HSE06 hybrid DFT run on monoclinic Ga5P2AsSb2 [C2], Ge_P (site 1 of 2), 1 of 6 replaced finished: calculated widest gap near the Fermi level = 0.760 eV, calculated gap between filled and empty levels = 0.000 eV